Calculated properties

Formula  Symmetry  System  Theory  DOS near EF (about ±0.4 eV) [states/eV per atom]
Ti2VMo5  I4/mmm  -  vdW-DF3-opt2  1.036
Ni3Sc3Mg2  #193  neutral Sc antisite on the Mg site (Sc_Mg), 32-atom supercell  HSEsol  0.635